Calculations on Ca on Ti's site in TiC (space group Fm-3m) with r2SCAN yield a Bader charge of Ca of 1.24 e, a magnetic moment of Ca of 0 μB, a relaxation volume of 9.0 Å³ and a shortest Ca-C distance of 2.29 Å.